PBEsol on HSE06 geometries gives the (Mg_Hf + Ta_Hf) complex in orthorhombic HfO2 [Pca21, orthorhombic] (charge -2, spin 1/2, about C1 symmetry, nucleus: Hf with 7 O at 1.98 to 2.27 Å, 3.88 Å from the atom with the most spin) (remark: the electron may be partly the host's own) an atomic spin population (Voronoi partitioning) of 0.007 electrons.